According to r2SCAN meta-GGA, orthorhombic Mo₂NiRh [Pmmn] has a plasma frequency of 5.19 eV, a rms Fermi velocity of 4.71 ×10⁵ m/s, a resistivity times mean free path of 9.26 ×10⁻¹⁶ Ω m², a lowest plasma frequency of 4.45 eV, a highest plasma frequency of 6.04 eV and a resistivity times mean free path along best axis of 7.30 ×10⁻¹⁶ Ω m². At the r2SCAN meta-GGA level, cubic Hf₂MnIr [Fm-3m] shows a unscreened plasma energy of free electrons of 2.74 eV, a lowest plasmon of 14.01 eV, a sunlight absorbed by an opaque piece of 47 %, a daylight through a 10 nm film of 18 % and a mean interband ε2 from 800 to 2500 nm of 23.